Ga3AlN4 (I-42m, no. 121), under uniaxial strain of -4.5% in the [001] direction / GFN1-xTB (tight binding) (remark: without LO-TO splitting) / maximum zone-center phonon frequency (no LO-TO splitting): 521 cm⁻¹
TaNbCo3Ag (R3m, no. 160) / PBEsol (remark: without LO-TO splitting) / maximum zone-center phonon frequency (no LO-TO splitting): 384 cm⁻¹
Ca4GeAs (P4/mmm, no. 123) / PBEsol (remark: without LO-TO splitting) / maximum zone-center phonon frequency (no LO-TO splitting): 209 cm⁻¹
LuInSe2 (Amm2, no. 38) / r²SCAN (remark: without LO-TO splitting) / maximum zone-center phonon frequency (no LO-TO splitting): 213 cm⁻¹